Computed values

Crystal, Space group, Functional, Result
Fe3CoNi2, Cmmm, r2SCAN, site-projected magnetic moment of Co 1.85 Bohr magnetons
LiTiI4, P2/m, r²SCAN+U+rVV10, site-projected magnetic moment of Ti 0.97 Bohr magnetons
cubic Laves phase EuRh2, -, r2SCAN, site-projected magnetic moment of Eu 6.71 Bohr magnetons; site-projected magnetic moment of Rh -0.37 Bohr magnetons
Cs2TlVOF5, I4mm, r²SCAN+U, site-projected magnetic moment of V 0.75 Bohr magnetons; site-projected magnetic moment of O -0.11 Bohr magnetons
BaMo2(PO4)3, R-3c, r²SCAN+U, site-projected magnetic moment of Mo 1.47 Bohr magnetons
NiRhPdPt, I-4m2, r2SCAN, site-projected magnetic moment of Ni 1.02 Bohr magnetons; site-projected magnetic moment of Rh 1.06 Bohr magnetons; site-projected magnetic moment of Pd 0.41 Bohr magnetons; site-projected magnetic moment of Pt 0.51 Bohr magnetons
Sr3EuN2Cl2, Cm, r2SCAN, site-projected magnetic moment of Eu 6.66 Bohr magnetons
TaFe2Ni, P4/mmm, r2SCAN, site-projected magnetic moment of Ta -0.50 Bohr magnetons; site-projected magnetic moment of Fe 2.02 Bohr magnetons; site-projected magnetic moment of Ni -0.16 Bohr magnetons
HfMnSi, P-62m, r2SCAN, site-projected magnetic moment of Hf -0.26 Bohr magnetons; site-projected magnetic moment of Mn 3.11 Bohr magnetons
Fe2Co3Ni4, C2/m, r2SCAN, site-projected magnetic moment of Fe 3.03 Bohr magnetons
NaEuTiNbO6F, Imma, r2SCAN, site-projected magnetic moment of Eu 6.02 Bohr magnetons
Ti6Ni7Zn16, Fm-3m, r2SCAN, site-projected magnetic moment of Ti 0.74 Bohr magnetons
MnTeSe4, C2/m, r²SCAN+rVV10, site-projected magnetic moment of Mn 3.36 Bohr magnetons; site-projected magnetic moment of Te 0.03 Bohr magnetons
Na2Zn3ScF12, R-3m, r2SCAN, site-projected magnetic moment of Zn 0.09 Bohr magnetons
ordered VTe1.5Se0.5, C2/m, r²SCAN+rVV10, site-projected magnetic moment of Se -0.12 Bohr magnetons
FeNi2, I4/mmm, r2SCAN, site-projected magnetic moment of Fe 2.97 Bohr magnetons; site-projected magnetic moment of Ni 0.75 Bohr magnetons